Computed values

Calculations on one Ar atom in amorphous Hf2Si2O5N2 (at one cell's lowest site, centred 3.1 Å from the nearest atom of the undisturbed glass, closest contact Ar to O 3.12 Å) with r2SCAN+rVV10 (remark: not checked against measurements; a learned potential made the glass) yield a solution energy (from the free gas, negative if bound) of -0.35 eV and a zero-point correction to the solution energy of 0.01 eV. Calculations on the recoil ejection of CuI from the surface of clean Cu(111) surface after addition of 1.5 I/nm² (outward-normal kick to the whole CuI group incl. shared ligands, 9 Cu-Cu and 2 I-Cu bonds to the surface, Cu 2.22 Å below the highest atom, 0.66 nm² cell, 0 K, single trajectory at 5.343 eV recoil) with r2SCAN molecular dynamics yield a magnetic moment within the CuI's atomic spheres (at 248.76 fs) of 0.00 μB and a magnetic moment within the CuI's atomic spheres (at 337.05 fs) of 0.00 μB. Calculations on the third intermediate in the aqueous cleavage of the Si-N bond of SiF3-NHSiH3 (a cluster model of silicon nitride) by F⁻ (2 further explicit waters, etchant at 1 mol/L, associative path; at this point: adduct) with ωB97M-V/SMD//B3LYP-D4 yield a Si-N Wiberg bond order (bond to the leaving group) of 0.39, an intrinsic atomic orbital charge on the central Si of 1.97 e, an intrinsic atomic orbital charge on the leaving N of -0.94 e and a Si-O Wiberg bond order (new bond) of 0.55. Calculations on a single Sn adatom on Mo(211) with transition-state theory on RPBE with r2SCAN+rVV10's prefactor (remark: the same calculation in r2SCAN+rVV10 missed its lab check on barriers) yield a rate per path of hopping in the second easiest direction (25 °C) of 3.4e-12 s⁻¹, a rate per path of hopping in the second easiest direction (100 °C) of 2.2e-07 s⁻¹, a rate per path of hopping in the second easiest direction (250 °C) of 0.066 s⁻¹ and a rate per path of hopping in the second easiest direction (400 °C) of 71 s⁻¹. Calculations on a carbon–vacancy defect pair (C_O–V_O) in HfZrO4 (HZO) (Pc, monoclinic) (polar orthorhombic phase, Hf and Zr in alternate (001) planes, charge +3, at a 3-fold site of O, C1 symmetry, local vibrational mode: the only one, mainly a stretch of O-C) with r2SCAN (remark: its lab check passed, but had no case like this) yield an isotope shift of the harmonic wavenumber (¹³C in place of ¹²C at the defect's C) of -25.0 cm-1 and an isotope shift of the harmonic wavenumber (¹⁸O in place of ¹⁶O at an O 1.41 Å from the defect's C) of -19.8 cm-1. With HSE06, we obtain for interstitial O near the interface of amorphous ZrO2 on amorphous Al2O3 (0.9 Å into the amorphous Al2O3 from interface 1, bonded to 2 Al + 1 Zr at charge +2, bonded to 3 Al at charge -2, Fermi level at the VBM of amorphous ZrO2, against O2 molecules) (remark: one site in one model; the defect moves or rebonds away from this site; not converged with the cell's size; not checked against measurements) a formation energy (charge +1) of -0.76 eV. With r2SCAN ΔSCF, we obtain for a Ga atom (neighbours O at 1.81, 1.84, 1.88 and 1.89 Å; nearest metal Ga at 3.18 Å; 2.4 Å from the defect) at interstitial H (charge +1; as a hydroxyl; nearest metals Ga at 2.4 Å, Ga at 2.7 Å, In at 2.8 Å, In at 2.8 Å and In at 2.8 Å) in amorphous In-Ga oxide (In:Ga = 1:1) (remark: not checked against measurements; a learned potential made the glass; without the cell's charged background, about 0.2 eV higher per unit of positive charge) a core-level Ga 2p binding-energy shift (relative to its element's mean in the defect-free film) of 0.45 eV. With RPBE on r2SCAN geometries, we obtain for Ga in solid solution in Ta2C (tantalum hemicarbide) (P-3m1, trigonal) (rich limits from the elemental reference phases or the onset of spontaneous vacancy formation, neglecting secondary compound phases) (remark: the same calculation in r2SCAN missed its lab check) an equilibrium activation energy of diffusion by Ta vacancies, from its most stable site (Ta-rich) of 7.93 eV and an equilibrium activation energy of diffusion by Ta vacancies, from its most stable site (C-rich) of 6.94 eV. Calculations on Si–O bond cleavage in SiF3-OAl(OH)2(H2O) (aluminum silicate cluster model) by HF2⁻ in aqueous solution (extra explicit H2O: 3, etchant: 1 M, path: second alternative to the lowest found, mechanism: associative) with ωB97M-V/C-PCM//B3LYP-D4 (remark: this method missed its lab check; the metal has fewer neighbors than in many solids, so may react far more easily than its film; the metal may hold too few waters; forms with a further bridge, which can be much lower, were left out) yield a Gibbs energy barrier at 25 °C (largest rise from the reactants or any minimum reached first) of 54.5 kJ/mol. With binary-encounter-Bethe (BEB) theory on G0W0 levels//ωB97X-D3(BJ), we obtain for gaseous CF3OCF=CF2 (name: perfluoro(methyl vinyl ether)) (remark: not checked against measurements) a total electron-impact ionization cross section at 12 eV of 0.0970 Å², a total electron-impact ionization cross section at 15 eV of 0.344 Å², a total electron-impact ionization cross section at 20 eV of 1.57 Å², a total electron-impact ionization cross section at 30 eV of 5.24 Å², a total electron-impact ionization cross section at 50 eV of 9.66 Å² and a total electron-impact ionization cross section at 70 eV of 11.6 Å². Calculations on one impact of a neutral 25 eV Ar atom on hydroxylated monoclinic HfO2(-111), with 2.3 terminal OH and 2.3 bridging OH per nm², after adding 6.1 HF per nm² (vertical incidence, aimed 0.1 Å from the highest Hf, line passing 1.56 Å from an H at z = +0.9 Å and 1.62 Å from an H at z = +0.8 Å (z up from the top), slab 0 K) with r2SCAN+rVV10 on r2SCAN geometries (remark: not checked against measurements; a longer run might end differently; one trajectory, not a mean) yield a lasting energy change (of the relaxed slab and whatever left it, at rest, over the untouched slab and the free projectile) of 4.30 eV. With HSE06//r2SCAN+rVV10, we obtain for the reaction H(g) → H(surface) on 4H-SiC(11-20), clean before adsorbing 18.6 H nm⁻² (in-plane supercell area: 1.07 nm2) (remark: r2SCAN+rVV10 missed its lab check on metals; a rebuilt layer, which a real surface needn't reach) a mean reaction energy (from zero up to this coverage) of -3.28 eV. With harmonic transition-state theory on r2SCAN+rVV10//rev-vdW-DF2, we obtain for the reaction AlH(CH3)2* → Al(CH3)2* + H* on Al/Ni-terminated NiAl(110) precovered with 3.2 PF3 per nm² (0.94 nm² cell) (remark: the same calculation in rev-vdW-DF2 missed its lab check on clean surfaces' barriers) a log10 of the forward rate constant in s⁻¹ (200 °C) of 12.9, a log10 of the forward rate constant in s⁻¹ (300 °C) of 13.0, a log10 of the forward rate constant in s⁻¹ (400 °C) of 13.1, a log10 of the backward rate constant in s⁻¹ (300 °C, per site at unit coverages) of 11.3 and a log10 of the reaction probability per collision from the gas (300 °C, if the layer doesn't block it) of 0.0. Calculations on an added Ir atom in a-Si2N2O (EF = (E_VBM + E_CBM)/2) with HSE06 on r2SCAN geometries (remark: not checked against measurements; a learned potential made the glass; no lower charge was tried; the guest binds to a flaw of the glass in some cells) yield a most stable charge state of -1 e. With harmonic transition-state theory on rev-vdW-DF2, we obtain for the H-elimination step cyclo[CH2CH2CH2CH2CH2CH2CHCH]* → cyclo[CH2CH2CH2CHCH2CH2CHCH]* + H* on an Pt(111) slab (remark: this method missed its lab check on barriers) a log10 of the forward rate constant in s⁻¹ (200 °C) of 3.9, a log10 of the forward rate constant in s⁻¹ (300 °C) of 5.4, a log10 of the forward rate constant in s⁻¹ (400 °C) of 6.4, a log10 of the backward rate constant in s⁻¹ (300 °C, per site at unit coverages) of 4.7 and a log10 of the reaction probability per collision from the gas (300 °C) of 0.0. With PBEsol ΔSCF on r2SCAN+rVV10 geometries, we obtain for an O atom (bonded to H and C, and to Si of the surface; donating an H bond to F) of intact adsorbed MeOH on α-quartz SiO2(0001) with 9.7 F per nm² (adsorption density 0.70 nm⁻²) (remark: its lab check passed, but had no case like this) a core-level O 1s binding energy (from the vacuum level of the adsorbate-free surface, calibrated to one measured line) of 540.24 eV and a core-level O 1s binding-energy shift (relative to the substrate's own line) of 1.31 eV. With r2SCAN, we obtain for an In atom (bonded to 6 O; 2.82 Å from the defect) at interstitial H (charge -1; as a hydroxyl; nearest metals In at 2.6 Å, In at 2.6 Å, In at 2.8 Å, In at 2.9 Å and Zn at 2.9 Å) in In-Ga-Zn oxide (amorphous, 10:1:1 metal atomic ratio) (remark: such values missed their lab check, which had only other elements; a learned potential made the glass; metals trap two of the electrons, and in HSE06 such forms are almost never as stable as charge +1; includes a lasting rearrangement of the glass; the sign means little, as η is near 1) a quadrupole coupling C_Q of ¹¹⁵In of -112 MHz and a field-gradient asymmetry η of 0.96. Calculations on a hafnium–silicon defect pair (Hf_Al–Si_Al) in theta-alumina (charge +1, spin 1/2, on the Al site with 4 O at a mean 1.77 Å and the Al site with 6 O at a mean 1.93 Å, about Cs symmetry, nucleus: O with 1 Si at 1.63 Å and 2 Al at 1.97 Å, 3.4 Å from the atom with the most spin) with HSE06 (remark: this charge is never the stable one) yield a principal ¹⁷O hyperfine value (smallest in size) of -25.0 MHz, a principal ¹⁷O hyperfine value (middle in size) of -25.1 MHz, a principal ¹⁷O hyperfine value (largest in size) of -31.5 MHz and a core-polarization part of the isotropic ¹⁷O hyperfine coupling of 1.08 MHz. Calculations on the reaction HCHO* → CH2* + O* on Rh(111) precovered with 3.0 CH2CHCH2 per nm² (1.01 nm² cell) with optB88-vdW//rev-vdW-DF2 (remark: the same calculation in rev-vdW-DF2 missed its lab check on clean surfaces' barriers) yield an activation barrier from the adsorbed reactant of 1.09 eV, a reverse activation barrier from the separately adsorbed products of 1.18 eV and an energy of the transition state less that on the clean surface, both relative to the gas of 0.02 eV. With RPBE on r2SCAN geometries, we obtain for osmium diffusing by the vacancy mechanism in NbC (niobium carbide) (Fm-3m, cubic) (replacing niobium, with a niobium-site vacancy as its partner) (remark: the same calculation in r2SCAN missed its lab check; the ideal crystal is unstable in this method) an activation energy of diffusion at a fixed vacancy concentration of 3.82 eV. With RPBE, we obtain for Rh2 cluster adsorbed on clean RuO2(110) (most favorable adsorption geometry found, cluster unreacted with the surface) (remark: the same calculation in r2SCAN+rVV10 missed its lab check; the intact adatom is only metastable; the slab's magnetism may be an artefact) a binding energy per atom against isolated adatoms (positive if bound) of 0.46 eV and an energy to detach one atom as an isolated adatom of 0.91 eV. Calculations on the dissociation of adsorbed CH3CH2OH into CH3CHOH* and H* on Ru(0001) carrying 0.6 p-cymene per nm² (1.59 nm² cell, cymene: p-cymene) with optB88-vdW//rev-vdW-DF2 (remark: the same calculation in rev-vdW-DF2 missed its lab check on clean surfaces' barriers) yield an activation barrier from the adsorbed reactant of 0.76 eV and a reverse activation barrier from the separately adsorbed products of 0.82 eV. With r2SCAN, we obtain for La on B's site next to a vacancy of B in cubic BAs (F-43m) (in the lowest form on its migration path) (remark: not checked against measurements) a relaxation volume (charge -3, Fermi level at the valence band top) of 29.4 Å³ and a relaxation volume (charge -3, Fermi level at the conduction band bottom) of 32.7 Å³. Calculations on the reaction TiBr4* + SiI3* → TiBr3* + SiBrI3* on Si-terminated TiSi(210) (axes b < c < a) with RPBE//rev-vdW-DF2 (remark: an adsorbate has partly split; close to its periodic image, so may depend on the cell's size) yield an activation barrier from the separately adsorbed reactants of 0.88 eV.